Relaxed structures from a DFT study of a Si vacancy near the interface of SiO2 on the polar faces of 4H-SiC (model 4)

They can include metastable forms and reference structures, such as a clean host or a free molecule. Learned potentials proposed many of the starting structures, and made any amorphous part.

A periodic cell (C92H8O62Si117, charge -1, net moment 3 μB), relaxed in r2SCAN:
279
Lattice="11.0972 0 0 -0.4268 11.089 0 -0.2095 -0.4619 25.8273" pbc="T T T"
C 8.884 4.119 0.645
C 10.212 9.213 0.554
C 1.645 0.392 0.707
C 9.735 1.121 0.714
C 6.713 1.916 0.686
C 0.762 3.329 0.708
C 7.177 9.961 0.684
C 4.181 10.663 0.737
C 3.769 2.572 0.829
C 5.921 4.714 0.815
C 2.949 5.529 0.775
C -0.045 6.277 0.757
C 8.046 7.03 0.792
C 5.072 7.734 0.825
C 2.183 8.557 0.76
Si 6.317 0.149 1.259
Si 0.349 1.607 1.345
Si 8.451 2.369 1.304
Si 10.595 4.569 1.347
Si 1.68 6.783 1.304
Si 9.77 7.519 1.315
Si 0.807 9.745 1.315
Si 8.92 10.459 1.265
Si 3.349 0.839 1.382
Si 2.481 3.814 1.362
Si 7.628 5.303 1.379
Si 4.644 6.005 1.369
Si 6.77 8.237 1.389
Si 5.445 3.054 1.522
Si 3.842 8.969 1.518
C 6.354 0.127 3.186
C 0.362 1.6 3.223
C 8.471 2.349 3.214
C 10.604 4.557 3.237
C 1.664 6.785 3.209
C 9.767 7.524 3.219
C 0.797 9.724 3.211
C 8.914 10.46 3.184
C 3.357 0.844 3.263
C 2.493 3.81 3.257
C 7.627 5.293 3.266
C 4.658 6.017 3.268
C 6.777 8.255 3.269
C 3.811 8.984 3.345
C 5.478 3.058 3.352
Si 9.755 1.103 3.847
Si 1.651 0.354 3.879
Si 6.779 1.828 3.893
Si 3.759 2.567 3.919
Si 0.785 3.32 3.876
Si 8.906 4.06 3.879
Si 5.926 4.797 3.917
Si 2.931 5.543 3.872
Si -0.047 6.292 3.854
Si 8.065 7.025 3.879
Si 5.084 7.745 3.922
Si 2.08 8.507 3.896
Si 10.19 9.24 3.857
Si 7.202 9.986 3.855
Si 4.22 10.72 3.909
C 1.536 0.469 5.707
C 9.74 1.103 5.746
C -0.066 6.282 5.747
C 2.038 8.353 5.719
C 10.183 9.24 5.746
C 4.376 10.763 5.732
C 6.782 1.846 5.78
C 3.779 2.578 5.788
C 0.788 3.332 5.76
C 8.907 4.056 5.766
C 5.93 4.798 5.79
C 2.939 5.535 5.758
C 8.058 7.017 5.766
C 5.081 7.749 5.791
C 7.211 9.977 5.753
Si 8.049 0.608 6.404
Si 5.06 1.345 6.421
Si 2.075 2.081 6.4
Si 10.187 2.82 6.395
Si 7.21 3.562 6.411
Si 4.212 4.302 6.393
Si 1.222 5.055 6.375
Si 9.336 5.78 6.386
Si 6.35 6.523 6.412
Si 3.363 7.28 6.399
Si 0.37 8.02 6.392
Si 8.484 8.748 6.386
Si 5.49 9.482 6.414
Si 10.617 10.959 6.388
C -0.064 -0.116 8.282
C 8.054 0.61 8.308
C 5.078 1.352 8.314
C 2.074 2.109 8.286
C 10.186 2.821 8.305
C 7.212 3.564 8.312
C 4.219 4.3 8.277
C 1.224 5.049 8.266
C 9.331 5.779 8.283
C 6.341 6.521 8.299
C 3.365 7.259 8.286
C 0.362 8.007 8.286
C 8.479 8.747 8.285
C 5.508 9.483 8.313
C 2.515 10.23 8.437
Si 1.66 0.378 8.872
Si 9.756 1.094 8.937
Si 6.779 1.841 8.943
Si 3.788 2.579 8.899
Si 0.796 3.335 8.915
Si 8.92 4.059 8.935
Si 5.918 4.791 8.913
Si 2.937 5.529 8.882
Si -0.054 6.274 8.887
Si 8.046 7.016 8.895
Si 5.061 7.763 8.922
Si 2.086 8.504 8.873
Si 10.186 9.253 8.898
Si 7.21 9.978 8.938
Si 4.216 10.71 8.924
C 1.657 0.399 10.77
C 6.783 1.845 10.847
C 3.793 2.576 10.775
C 0.792 3.343 10.82
C 8.923 4.065 10.847
C 5.912 4.786 10.802
C 2.94 5.512 10.755
C -0.051 6.27 10.767
C 8.04 7.014 10.77
C 5.06 7.764 10.822
C 2.083 8.488 10.78
C 10.188 9.257 10.782
C 7.214 9.981 10.848
C 9.749 1.094 10.853
C 4.225 10.708 10.858
Si 9.765 7.514 11.336
Si 3.368 0.877 11.432
Si 0.369 1.609 11.418
Si 5.471 3.058 11.447
Si 2.525 3.787 11.417
Si 7.614 5.289 11.42
Si 4.627 6.027 11.399
Si 1.669 6.75 11.359
Si 6.777 8.254 11.436
Si 0.818 9.758 11.358
Si 6.356 0.12 11.488
Si 8.486 2.346 11.494
Si 10.629 4.584 11.496
Si 3.762 8.978 11.479
Si 8.918 10.448 11.518
C 1.703 6.695 13.207
C 9.757 7.511 13.157
C 0.854 9.803 13.209
C 0.353 1.615 13.282
C 2.637 3.669 13.324
C 7.575 5.276 13.308
C 4.607 6.03 13.275
C 6.784 8.245 13.333
C 6.356 0.123 13.394
C 3.405 1.031 13.358
C 8.468 2.359 13.423
C 5.318 3.013 13.37
C 10.655 4.608 13.512
C 3.742 8.977 13.467
C 8.925 10.417 13.56
C 3.781 2.576 13.793
Si 8.105 7.017 13.828
Si 1.673 0.422 13.874
Si 5.819 4.774 13.9
Si 2.938 5.462 13.878
Si 0.009 6.479 13.946
Si 5.092 7.709 13.937
Si 1.91 8.428 13.936
Si 10.357 9.108 13.949
Si 9.784 1.111 14.012
Si 6.735 1.862 14.013
Si 0.866 3.288 13.97
Si 8.869 4.113 14.028
Si 4.192 10.758 13.977
Si 7.142 9.939 14.073
H 3.763 2.591 14.886
C 0.389 8.016 15.164
O 8.428 6.979 15.447
O 1.5 0.449 15.527
O 5.653 4.892 15.534
O 2.818 5.433 15.515
O 6.921 1.921 15.648
O 0.893 3.027 15.62
O 5.365 7.498 15.558
O 4.244 10.682 15.626
O 10.056 1.219 15.65
O 8.605 4.345 15.658
O 6.76 9.859 15.705
Si 0.474 1.544 16.18
H 0.392 8.076 16.245
Si 8.449 5.741 16.497
Si 5.604 6.2 16.513
Si 5.441 10.212 16.62
Si 2.89 5.496 17.121
Si 6.711 1.848 17.242
O 7.037 6.014 17.308
O 9.774 5.741 17.414
O 1.437 6.106 17.537
O 4.3 6.259 17.485
O 6.243 0.354 17.591
O 5.504 2.859 17.585
O 0.576 1.465 17.772
O 4.853 9.192 17.763
O 3.175 4.109 17.91
O 8.005 2.036 18.217
Si -0.031 6.214 18.238
O -0.361 7.77 18.578
Si 4.454 3.435 18.66
O 10.488 10.39 19.142
Si 0.235 0.882 19.232
Si 4.573 9.62 19.314
O 3.93 -0.262 19.468
O 3.739 2.289 19.5
O 0.044 5.246 19.557
Si -0.025 8.959 19.62
O 5.382 4.318 19.679
O 10.111 1.786 19.814
Si 8.49 1.975 19.778
O 1.578 9.015 19.752
O 5.955 9.989 20.007
O 1.579 0.937 20.137
Si 3.199 0.97 20.206
O 2.248 6.475 20.228
O 4.021 8.367 20.191
O 7.914 3.382 20.389
Si 2.521 8.028 20.623
O 7.946 0.762 20.722
Si 1.084 5.461 20.76
Si 6.431 3.891 20.856
O 8.256 9.278 20.935
O 10.577 8.495 21.092
Si 7.063 10.344 21.086
O 1.814 4.161 21.399
O 5.797 2.596 21.583
O 8.576 6.752 21.722
O 3.644 1.081 21.77
Si 9.154 8.263 21.803
O 6.54 5.143 21.871
O 0.396 6.183 22.035
O 2.138 8.22 22.201
Si 4.572 2.164 22.526
O 6.553 10.075 22.603
Si 7.49 6.106 22.749
O 3.79 3.519 22.947
Si 2.445 4.377 22.901
Si 1.389 7.032 23.036
O 2.616 5.959 23.294
O 6.633 7.38 23.364
O 9.185 8.569 23.406
Si 6.245 8.947 23.736
O 5.208 1.546 23.886
O 8.24 5.175 23.884
O 4.637 9.036 23.941
O 7.652 2.554 24.043
O 2.968 -0.346 24.138
O 1.001 1.437 24.105
O 10.12 3.252 24.09
O 1.466 3.933 24.077
O -0.022 10.066 24.071
O 0.324 7.473 24.171
Si 10.371 8.688 24.523
Si 8.653 3.731 24.584
Si 1.473 0.007 24.684
Si 0.473 2.848 24.695
Si 6.274 2.28 24.868
Si 3.466 9.627 24.879
O 7.042 9.454 25.052
O 5.745 3.841 25.219
O 2.452 8.329 25.192
H 9.526 0.667 25.442
H 2.784 5.071 25.513
H -0.265 5.796 25.49
H 7.797 6.569 25.529
H 3.625 2.122 25.563
H 4.804 7.277 25.56

A periodic cell (C92H8O62Si117, charge +1, net moment 1 μB), relaxed in r2SCAN:
279
Lattice="11.0972 0 0 -0.4268 11.089 0 -0.2095 -0.4619 25.8273" pbc="T T T"
C 8.914 4.136 0.65
C 10.242 9.22 0.565
C 1.678 0.4 0.74
C 9.777 1.134 0.734
C 6.74 1.935 0.691
C 0.787 3.335 0.737
C 7.204 9.976 0.677
C 5.941 4.733 0.815
C 2.962 5.557 0.808
C -0.008 6.294 0.791
C 8.069 7.043 0.792
C 2.211 8.581 0.813
C 4.209 10.682 0.769
C 3.789 2.583 0.859
C 5.085 7.761 0.863
Si 6.348 0.171 1.243
Si 8.486 2.387 1.292
Si 9.793 7.529 1.316
Si 0.824 9.758 1.332
Si 8.95 10.467 1.252
Si 3.378 0.846 1.404
Si 0.39 1.611 1.377
Si 2.5 3.835 1.371
Si 10.622 4.58 1.355
Si 7.652 5.315 1.371
Si 4.664 6.023 1.373
Si 1.706 6.815 1.355
Si 6.796 8.252 1.381
Si 5.472 3.072 1.518
Si 3.866 9.007 1.561
C 6.402 0.151 3.198
C 8.513 2.363 3.209
C 9.782 7.528 3.227
C 0.809 9.733 3.234
C 8.941 10.47 3.18
C 3.391 0.849 3.325
C 0.415 1.586 3.282
C 2.514 3.833 3.273
C 10.635 4.565 3.252
C 7.645 5.302 3.265
C 4.673 6.036 3.277
C 1.691 6.835 3.282
C 6.797 8.27 3.27
C 5.503 3.072 3.354
C 3.836 9.036 3.425
Si 9.784 1.108 3.846
Si 7.242 9.995 3.832
Si 1.684 0.324 3.936
Si 6.826 1.861 3.869
Si 3.78 2.596 3.912
Si 0.812 3.324 3.888
Si 8.932 4.074 3.875
Si 5.945 4.814 3.91
Si 2.949 5.566 3.886
Si -0.033 6.302 3.867
Si 8.079 7.03 3.873
Si 5.108 7.756 3.917
Si 10.196 9.24 3.857
Si 4.311 10.774 3.905
Si 2.085 8.562 3.958
C 9.776 1.1 5.742
C 10.166 9.234 5.748
C 7.218 10.004 5.731
C 6.816 1.848 5.756
C 3.786 2.556 5.777
C 0.818 3.281 5.769
C 8.921 4.057 5.763
C 5.927 4.811 5.784
C 2.93 5.581 5.768
C -0.05 6.279 5.755
C 8.051 7.02 5.763
C 5.061 7.794 5.785
C 1.731 0.199 5.859
C 2.044 8.678 5.871
Si 8.084 0.62 6.404
Si 5.122 1.377 6.365
Si 2.092 2.021 6.421
Si 10.197 2.818 6.404
Si 7.218 3.581 6.413
Si 4.214 4.323 6.401
Si 1.227 5.035 6.389
Si 9.336 5.782 6.394
Si 6.349 6.534 6.419
Si 3.334 7.335 6.422
Si 0.339 8.012 6.411
Si 8.475 8.74 6.391
Si 5.567 9.479 6.391
Si 10.602 10.94 6.405
C 2.101 10.104 6.543
C 2.403 10.194 8.086
C 5.053 1.319 8.245
C 10.999 -0.126 8.284
C 8.041 0.609 8.292
C 2.058 2.09 8.287
C 10.172 2.816 8.303
C 7.191 3.556 8.301
C 4.203 4.295 8.269
C 1.208 5.039 8.267
C 9.308 5.772 8.281
C 6.318 6.522 8.292
C 3.339 7.263 8.289
C 0.322 7.991 8.29
C 8.447 8.744 8.278
C 5.47 9.496 8.26
Si 4.143 10.691 8.845
Si 1.617 0.364 8.872
Si 9.735 1.094 8.946
Si 6.764 1.83 8.927
Si 3.766 2.571 8.882
Si 0.778 3.327 8.921
Si 8.902 4.052 8.941
Si 5.901 4.786 8.915
Si 2.917 5.521 8.886
Si -0.081 6.256 8.897
Si 8.025 7.01 8.901
Si 5.036 7.756 8.915
Si 2.038 8.489 8.877
Si 10.151 9.243 8.91
Si 7.191 9.985 8.931
C 1.642 0.374 10.74
C 3.778 2.563 10.749
C 2.92 5.508 10.744
C 9.724 1.085 10.843
C 6.752 1.834 10.818
C 0.774 3.331 10.81
C 8.902 4.056 10.839
C 5.892 4.78 10.79
C -0.074 6.259 10.764
C 8.016 7.006 10.763
C 5.038 7.765 10.801
C 2.056 8.496 10.752
C 10.156 9.248 10.78
C 7.179 9.974 10.825
C 4.165 10.691 10.776
Si 9.74 7.503 11.34
Si 3.341 0.868 11.412
Si 0.348 1.597 11.406
Si 5.45 3.052 11.438
Si 2.507 3.778 11.408
Si 7.593 5.28 11.422
Si 4.606 6.022 11.394
Si 1.645 6.743 11.351
Si 6.755 8.246 11.431
Si 0.785 9.747 11.358
Si 6.313 0.109 11.451
Si 8.461 2.336 11.489
Si 10.608 4.572 11.503
Si 3.733 8.972 11.464
Si 8.887 10.441 11.521
C 1.682 6.691 13.191
C 9.734 7.501 13.154
C 0.828 9.794 13.197
C 3.382 1.019 13.331
C 0.334 1.602 13.261
C 2.62 3.659 13.306
C 7.553 5.268 13.3
C 4.585 6.025 13.26
C 6.762 8.237 13.318
C 6.319 0.113 13.354
C 8.443 2.349 13.408
C 5.296 3.005 13.352
C 3.719 8.972 13.44
C 10.635 4.597 13.503
C 8.896 10.409 13.542
C 3.76 2.565 13.77
Si 8.082 7.007 13.832
Si 1.651 0.412 13.864
Si 5.797 4.768 13.895
Si 2.918 5.454 13.874
Si -0.011 6.471 13.942
Si 5.071 7.702 13.929
Si 1.886 8.421 13.928
Si 10.332 9.098 13.946
Si 9.762 1.102 14.003
Si 6.709 1.85 14
Si 0.848 3.275 13.962
Si 8.845 4.103 14.028
Si 4.166 10.749 13.964
Si 7.109 9.934 14.057
H 3.742 2.573 14.864
C 0.371 8.008 15.155
O 8.412 6.966 15.442
O 1.484 0.438 15.51
O 5.623 4.887 15.521
O 2.788 5.42 15.504
O 5.343 7.491 15.542
O 10.043 1.209 15.633
O 6.895 1.902 15.628
O 0.878 3.011 15.603
O 4.217 10.674 15.605
O 8.581 4.336 15.65
O 6.726 9.865 15.68
Si 0.46 1.532 16.178
H 0.377 8.062 16.237
Si 8.428 5.73 16.502
Si 5.576 6.194 16.508
Si 5.412 10.212 16.613
Si 2.865 5.478 17.119
Si 6.7 1.844 17.232
O 7.01 6.005 17.296
O 9.75 5.723 17.417
O 1.409 6.077 17.53
O 4.269 6.258 17.468
O 6.212 0.357 17.576
O 5.51 2.874 17.573
O 4.833 9.186 17.747
O 0.567 1.453 17.763
O 3.17 4.094 17.902
O 8.005 2.018 18.192
Si -0.053 6.192 18.247
O -0.376 7.749 18.579
Si 4.454 3.43 18.657
O 10.498 10.374 19.131
Si 0.236 0.867 19.229
Si 4.579 9.594 19.312
O 3.949 -0.282 19.502
O 3.755 2.27 19.491
O 0.027 5.227 19.568
Si -0.017 8.944 19.609
O 5.374 4.317 19.681
O 1.588 8.987 19.724
O 10.104 1.764 19.806
Si 8.485 1.966 19.758
O 5.982 9.933 19.983
O 1.585 0.927 20.128
Si 3.206 0.961 20.209
O 2.238 6.448 20.234
O 4.029 8.333 20.176
O 7.913 3.378 20.363
Si 2.526 8.005 20.605
O 7.918 0.761 20.702
Si 6.437 3.892 20.845
Si 1.07 5.441 20.769
O 8.288 9.304 20.956
O -0.496 8.491 21.093
Si 7.065 10.337 21.07
O 1.797 4.146 21.428
O 5.811 2.6 21.591
O 8.586 6.765 21.723
O 3.64 1.092 21.779
Si 9.178 8.27 21.803
O 6.561 5.139 21.87
O 0.388 6.173 22.047
O 2.147 8.214 22.187
Si 4.58 2.171 22.52
O 6.541 10.069 22.59
Si 7.503 6.111 22.741
Si 2.459 4.379 22.91
O 3.807 3.528 22.956
Si 1.398 7.027 23.017
O 2.624 5.963 23.299
O 6.653 7.38 23.385
O 9.218 8.565 23.414
Si 6.265 8.949 23.731
O 5.219 1.558 23.893
O 8.259 5.187 23.89
O 4.661 9.028 23.985
O 1.027 1.444 24.137
O 7.679 2.565 24.057
O 10.154 3.267 24.109
O 1.512 3.939 24.124
O 0.004 10.077 24.103
O 2.998 -0.341 24.171
O 0.373 7.484 24.189
Si 10.405 8.687 24.519
Si 8.681 3.749 24.577
Si 1.502 0.015 24.702
Si 0.503 2.858 24.712
Si 6.29 2.296 24.856
Si 3.491 9.63 24.903
O 7.067 9.48 25.049
O 5.753 3.852 25.225
O 2.487 8.337 25.257
H 9.6 0.689 25.461
H 2.762 5.122 25.544
H -0.192 5.82 25.523
H 7.824 6.582 25.528
H 3.636 2.108 25.591
H 4.789 7.325 25.599

A periodic cell (C92H8O62Si117, charge -1, net moment 1 μB), relaxed in r2SCAN:
279
Lattice="11.0972 0 0 -0.4268 11.089 0 -0.2095 -0.4619 25.8273" pbc="T T T"
C 8.905 4.17 0.648
C 10.231 9.246 0.564
C 1.648 0.426 0.702
C 9.76 1.161 0.729
C 6.731 1.972 0.681
C 0.776 3.364 0.733
C 7.192 10 0.669
C 4.195 10.727 0.75
C 3.777 2.637 0.818
C 5.928 4.771 0.822
C 2.953 5.6 0.817
C -0.012 6.326 0.802
C 8.055 7.075 0.802
C 2.211 8.617 0.829
C 5.067 7.81 0.892
Si 6.343 0.199 1.24
Si 8.473 2.414 1.3
Si 9.781 7.555 1.329
Si 0.819 9.789 1.335
Si 8.933 10.495 1.262
Si 3.347 0.903 1.36
Si 0.375 1.636 1.374
Si 2.493 3.874 1.376
Si 10.614 4.61 1.364
Si 7.638 5.345 1.383
Si 4.653 6.069 1.402
Si 1.703 6.855 1.381
Si 6.781 8.285 1.408
Si 5.455 3.104 1.52
Si 3.86 9.076 1.613
C 6.408 0.179 3.15
C 3.323 0.926 3.214
C 8.506 2.388 3.202
C 9.774 7.549 3.233
C 0.8 9.76 3.231
C 8.932 10.487 3.183
C 0.395 1.613 3.273
C 5.487 3.094 3.35
C 2.501 3.877 3.269
C 10.626 4.591 3.255
C 7.635 5.322 3.27
C 4.666 6.085 3.301
C 1.691 6.875 3.298
C 6.79 8.293 3.286
C 3.84 9.144 3.473
Si 9.771 1.126 3.847
Si 1.683 0.36 3.91
Si 6.812 1.862 3.869
Si 3.755 2.614 3.916
Si 0.806 3.346 3.888
Si 8.92 4.088 3.881
Si 5.929 4.833 3.923
Si 2.946 5.597 3.904
Si -0.035 6.327 3.876
Si 8.066 7.05 3.888
Si 10.192 9.261 3.864
Si 7.218 10.022 3.853
Si 5.093 7.828 3.969
Si 2.101 8.61 3.973
Si 4.275 10.988 3.969
C 9.784 1.097 5.742
C 6.81 1.801 5.739
C 7.244 9.985 5.745
C 1.74 0.203 5.849
C 3.781 2.54 5.774
C 0.81 3.286 5.768
C 8.904 4.044 5.766
C 5.922 4.802 5.79
C 2.934 5.586 5.782
C -0.054 6.277 5.761
C 8.05 7.014 5.773
C 5.076 7.82 5.83
C 10.18 9.227 5.752
C 2.054 8.683 5.883
Si 5.089 1.05 6.157
Si 8.077 0.597 6.39
Si 2.109 2.028 6.405
Si 10.192 2.812 6.395
Si 7.184 3.53 6.399
Si 4.21 4.277 6.39
Si 1.233 5.035 6.385
Si 9.325 5.771 6.392
Si 6.332 6.54 6.423
Si 3.36 7.345 6.43
Si 0.35 8.011 6.41
Si 8.475 8.741 6.386
Si 10.613 10.937 6.393
Si 5.517 9.602 6.487
C 2.111 10.105 6.545
C 2.413 10.179 8.091
C 5.044 1.278 8.209
C 11.009 -0.14 8.282
C 8.044 0.582 8.293
C 2.059 2.076 8.282
C 10.174 2.8 8.301
C 7.188 3.528 8.297
C 4.208 4.272 8.269
C 1.214 5.025 8.269
C 9.312 5.753 8.284
C 6.327 6.494 8.305
C 3.355 7.25 8.305
C 0.334 7.976 8.295
C 8.465 8.724 8.285
C 5.517 9.437 8.371
Si 3.792 2.527 8.848
Si 4.18 10.669 8.836
Si 1.63 0.351 8.862
Si 9.732 1.074 8.932
Si 6.734 1.791 8.885
Si 0.785 3.309 8.908
Si 8.895 4.028 8.925
Si 5.905 4.76 8.904
Si 2.931 5.503 8.876
Si -0.076 6.24 8.889
Si 8.029 6.993 8.896
Si 5.062 7.733 8.943
Si 2.054 8.475 8.872
Si 10.162 9.229 8.903
Si 7.204 9.952 8.951
C 1.65 0.358 10.742
C 3.782 2.541 10.741
C 2.927 5.487 10.746
C 9.732 1.067 10.843
C 6.755 1.809 10.809
C 0.779 3.313 10.808
C 8.903 4.035 10.836
C 5.897 4.756 10.793
C -0.068 6.242 10.764
C 8.023 6.988 10.769
C 5.043 7.731 10.835
C 2.065 8.479 10.758
C 10.168 9.232 10.784
C 4.171 10.669 10.796
C 7.201 9.957 10.853
Si 1.654 6.724 11.343
Si 9.746 7.486 11.335
Si 6.32 0.089 11.448
Si 3.352 0.85 11.406
Si 0.355 1.578 11.398
Si 5.454 3.025 11.423
Si 2.516 3.755 11.395
Si 7.596 5.26 11.414
Si 4.612 5.995 11.398
Si 6.762 8.227 11.436
Si 0.795 9.73 11.354
Si 8.459 2.313 11.472
Si 10.611 4.552 11.487
Si 3.744 8.952 11.464
Si 8.899 10.425 11.521
C 1.689 6.673 13.19
C 9.741 7.484 13.155
C 0.836 9.776 13.201
C 3.387 1.003 13.335
C 0.34 1.584 13.262
C 5.3 2.984 13.35
C 2.625 3.641 13.303
C 7.559 5.248 13.303
C 4.591 6 13.272
C 6.77 8.217 13.331
C 6.326 0.093 13.363
C 8.447 2.329 13.406
C 10.64 4.578 13.501
C 3.724 8.951 13.455
C 8.908 10.391 13.557
C 3.765 2.547 13.772
Si 8.089 6.988 13.827
Si 1.658 0.395 13.86
Si 5.803 4.743 13.891
Si 2.922 5.434 13.866
Si -0.005 6.451 13.935
Si 5.076 7.681 13.929
Si 1.895 8.402 13.926
Si 10.34 9.08 13.945
Si 9.767 1.086 13.999
Si 6.713 1.831 13.99
Si 0.854 3.259 13.95
Si 8.852 4.082 14.018
Si 4.17 10.733 13.961
Si 7.118 9.916 14.058
H 3.747 2.559 14.866
C 0.378 7.987 15.155
O 8.417 6.948 15.444
O 1.487 0.424 15.514
O 5.634 4.86 15.525
O 2.79 5.405 15.503
O 5.35 7.47 15.55
O 10.046 1.204 15.636
O 6.897 1.889 15.627
O 0.886 3.002 15.6
O 4.22 10.668 15.611
O 8.594 4.315 15.65
O 6.731 9.847 15.69
Si 0.465 1.524 16.167
H 0.385 8.043 16.237
Si 8.435 5.709 16.493
Si 5.586 6.169 16.502
Si 5.415 10.201 16.609
Si 2.87 5.466 17.11
Si 6.702 1.829 17.223
O 7.018 5.981 17.298
O 9.755 5.71 17.419
O 1.418 6.068 17.537
O 4.279 6.234 17.47
O 6.221 0.342 17.581
O 5.507 2.852 17.577
O 0.571 1.453 17.759
O 4.825 9.182 17.751
O 3.168 4.08 17.898
O 8.005 2.014 18.187
Si -0.048 6.187 18.241
O -0.372 7.747 18.569
Si 4.453 3.423 18.652
O 10.498 10.372 19.12
Si 0.237 0.865 19.22
Si 4.58 9.595 19.314
O 3.954 -0.277 19.514
O 3.747 2.272 19.492
O 0.024 5.235 19.573
Si -0.02 8.942 19.601
O 5.376 4.316 19.668
O 1.585 8.992 19.719
O 10.102 1.757 19.801
Si 8.482 1.964 19.752
O 5.988 9.924 19.979
O 1.584 0.922 20.125
Si 3.204 0.965 20.217
O 2.233 6.457 20.234
O 4.024 8.338 20.18
O 7.914 3.379 20.352
Si 2.52 8.012 20.609
O 7.907 0.765 20.695
Si 6.438 3.894 20.838
Si 1.065 5.454 20.776
O 8.296 9.324 20.959
O -0.504 8.49 21.081
Si 7.06 10.341 21.075
O 1.789 4.157 21.428
O 5.807 2.599 21.57
O 8.568 6.777 21.7
O 3.637 1.107 21.784
Si 9.173 8.275 21.805
O 6.561 5.142 21.855
O 0.383 6.19 22.049
O 2.136 8.227 22.184
Si 4.583 2.189 22.522
O 6.527 10.077 22.586
Si 7.493 6.125 22.734
O 3.814 3.556 22.926
Si 2.455 4.392 22.912
Si 1.39 7.045 23.029
O 2.619 5.978 23.288
O 6.623 7.391 23.346
O 9.211 8.554 23.411
Si 6.24 8.955 23.733
O 5.223 1.592 23.89
O 8.257 5.218 23.878
O 7.666 2.611 24.046
O 4.637 9.05 23.969
O 2.968 -0.338 24.149
O 0.997 1.462 24.113
O 10.148 3.306 24.101
O 1.516 3.943 24.119
O -0.023 10.089 24.064
O 0.36 7.502 24.187
Si 10.39 8.706 24.53
Si 8.676 3.781 24.588
Si 1.471 0.029 24.684
Si 0.491 2.875 24.717
Si 6.285 2.34 24.869
Si 3.473 9.652 24.911
O 7.068 9.445 25.038
O 5.749 3.9 25.221
O 2.475 8.355 25.262
H 9.579 0.709 25.456
H -0.189 5.85 25.535
H 7.805 6.619 25.538
H 3.632 2.212 25.553
H 2.763 5.176 25.553
H 4.761 7.381 25.63
